Calculated properties

[r²SCAN] ScGe [Cmcm, No. 63]: permittivity at 633 nm (ε1) = 5.6, permittivity at 633 nm (ε2) = 14
[r²SCAN] AmK3O4 [P2/c, No. 13]: formation energy = -2.1 eV/atom
[r²SCAN] AlRuMg2 [P4mm, No. 99]: interband ε2 (3 eV) = 12, interband ε2 (5 eV) = 6.2
[r2SCAN shifted to the HSE06 gap] Mo2TmCsO8 [P-3m1, No. 164]: refractive index at long wavelengths = 1.77, electronic permittivity = 3.12, refractive index at 589 nm = 1.80, birefringence at long wavelengths = 0.033, birefringence at 589 nm = 0.035, Abbe number = 32
[r²SCAN] CuZrHf [Cmcm, No. 63]: nearest neighbours (Zr–Cu) = 2.84 Å, nearest neighbours (Hf–Cu) = 2.85 Å
[r2SCAN+rVV10] Mg4RbSb3 [P4/mmm, No. 123]: formation energy = -0.6 eV/atom
[r2SCAN+U] VNaF4 [P2_1/c, No. 14]: electron density of states mass = 16 m_e, effective density of conduction states at 300 K = 1.6e+21 per cm³, distance to the next conduction band of its spin = 0.18 eV, hole density of states mass = 31 m_e, effective density of valence states at 300 K = 4.4e+21 per cm³, distance to the next valence band of its spin = 0.00 eV
[r²SCAN] U2PN2 [P-3m1, No. 164]: states at the Fermi level = 0.54 per eV per atom
[r2SCAN shifted to the HSE06 gap] W2GdLiO8 [P2/c, No. 13]: onset of direct absorption at 1 per μm = 5.26 eV, calculated onset above band gap = 0.14 eV, onset of direct absorption at 10 per μm = 5.37 eV, direct absorption at 589 nm = 0.00 per μm, efficiency of an ideal solar cell 0.5 μm thick by direct absorption = 0.0 %
[r2SCAN+rVV10] SrNiSb [C2/m]: elastic constant (C11) = 76.5 GPa, elastic constant (C12) = 30.9 GPa, elastic constant (C13) = 34.3 GPa, elastic constant (C22) = 133 GPa, elastic constant (C23) = 33.0 GPa, elastic constant (C33) = 67.5 GPa
[r2SCAN+U] NiMgCuF6 [P4_2nm, No. 102]: energy above hull = 24 meV/atom, density = 4.36 g/cm³
[r²SCAN] InZn2Y8 [C2/m, No. 12]: formation energy = -0.2 eV/atom
[r²SCAN] SnCuPtNi [F-43m, No. 216]: reflectance (450 nm) = 40 %, reflectance (550 nm) = 50 %, reflectance (633 nm) = 48 %, reflectance (650 nm) = 49 %
[r²SCAN] AuMg4Ba [Pmma, No. 51]: width of hyperbolic range = 0.00 eV, mean interband ε2 from 800 to 2500 nm = 36
[r²SCAN] Mn4MoTa [F-43m, No. 216]: unscreened plasma energy of free electrons = 1.70 eV, lowest plasmon = 20.08 eV, sunlight absorbed by an opaque piece = 41 %, daylight through a 10 nm film = 16 %, mean interband ε2 from 800 to 2500 nm = 46
[r²SCAN] SrMnNiAs2 [I-4m2]: formation energy = -0.8 eV/atom
[r²SCAN] Pt2AgS4 [P2/m, No. 10]: gap slope with pressure = 9.5 meV/GPa, calculated gap slope with log volume = -0.87 eV, calculated least direct gap slope with log volume = -1.72 eV, hydrostatic bulk modulus = 91.4 GPa
[r2SCAN+rVV10] C12H32Er2O22 [P-1, No. 2]: nearest neighbours (H–O) = 0.97 Å, nearest neighbours (H–C) = 1.09 Å, nearest neighbours (C–O) = 1.25 Å, nearest neighbours (Er–O) = 2.26 Å
[r2SCAN+rVV10] Ag2AuSiTe4 [I-42m]: resistivity times mean free path along worst axis = 32.4 ×10⁻¹⁶ Ω m²
[r2SCAN+rVV10] Bi2Ga3Ba2 [C2/m, No. 12]: mean Bader charge (Ba) = 1.24 e, mean Bader charge (Ga) = -0.25 e, mean Bader charge (Bi) = -0.87 e
[r2SCAN+U] VTaSr2O6 [I4/m, No. 87]: nearest neighbours (Ta–O) = 1.98 Å, nearest neighbours (V–O) = 1.98 Å, nearest neighbours (Sr–O) = 2.63 Å
[r2SCAN+U] MgFe4P4O16 [P-1, No. 2]: energy above hull = 86 meV/atom, density = 2.92 g/cm³
[r²SCAN] Tb2SiO4Se [Pbcm, No. 57]: electron mass (along a) = 1.2 m_e, electron mass (along c) = 1.4 m_e, electron mass (along b) = 2.1 m_e
[r²SCAN] Hf3Ni4Si2 [P-62m]: wavelength (dip in reflectance) = 420 nm, reflectance (dip in reflectance) = 43 %
[r2SCAN+rVV10] YVS4 [P-1]: electron mass within layers = 1.6 m_e, electron density of states mass = 4.3 m_e, effective density of conduction states at 300 K = 2.2e+20 per cm³, distance to the next conduction band = 0.27 eV, hole mass = 2.2 m_e, hole mass within layers = 2.3 m_e
[r²SCAN] IrRh2Ta [P4/mmm, No. 123]: nearest neighbours (Rh–Rh) = 2.73 Å, nearest neighbours (Ta–Ir) = 2.73 Å
[r2SCAN shifted to the HSE06 gap+SOC] Rb3K2NpS6 [C2/m]: calculated onset above band gap = 0.01 eV, onset of direct absorption at 10 per μm = 2.41 eV, direct absorption at 589 nm = 0.32 per μm, efficiency of an ideal solar cell 0.5 μm thick by direct absorption = 23.9 %
[r²SCAN] YbKO2 [P6_3/mmc, No. 194]: electrons per atom (filled shells, O 2p) = 5.0, band centre from the valence band top (filled shells, O 2p) = -2.34 eV
[r²SCAN] SnPdMg2 [P6_3/mmc, No. 194]: mean Bader charge (Mg) = 1.51 e, mean Bader charge (Pd) = -2.42 e, mean Bader charge (Sn) = -0.60 e
[r²SCAN] Cu2MgP4 [Fddd, No. 70]: nearest neighbours (P–P) = 2.19 Å, nearest neighbours (Cu–P) = 2.35 Å, nearest neighbours (Mg–P) = 2.62 Å
[r²SCAN] Zn2Ir4Sr3 [C2/m, No. 12]: electrons per atom (filled shells, Ir 5d) = 8.3, band centre from the Fermi level (filled shells, Ir 5d) = -2.75 eV, electrons per atom (filled shells, Zn 3d) = 10, band centre from the Fermi level (filled shells, Zn 3d) = -7.43 eV
[HSE06] CrAgLi4Cl8 [Cmmm, No. 65]: sizes of the largest moments within atomic spheres (Cr) = 2.78 μB